| Formula | Symmetry | Method | Result |
|---|---|---|---|
| triclinic Li2SO4·H2O | P1 | PBEsol | net spin moment 0.00 Bohr magnetons per atom |
| tetragonal Ba1 Cu2 Ge2 | I4/mmm | PBE | V/N 20.5 Å3/atom |